the reaction N2H4* → 2 NH2* on Mo(321) precovered with 2.7 CH2CHCH2 per nm², 1.11 nm² cell
functional: harmonic transition-state theory on r2SCAN+rVV10//rev-vdW-DF2
remark: the same calculation in rev-vdW-DF2 missed its lab check on clean surfaces' barriers
log10 of the backward rate constant in s⁻¹ (300 °C, per site at unit coverages): -19.0

surface reaction SiH2Cl2(ad) → SiH2Cl(ad) + Cl(ad) on the Si termination of tetragonal WSi2(112) in the presence of preadsorbed Si (14.5 atoms per nm²), supercell area of 1.24 nm²
functional: harmonic transition-state theory on RPBE//rev-vdW-DF2
remark: the surface itself rearranges; the layer rearranges into a lower form than its reference; the search may have missed a lower arrangement of the layer
log10 of the backward rate constant in s⁻¹ (300 °C, per site at unit coverages): -3.6
log10 of the reaction probability per collision from the gas (300 °C): -9.2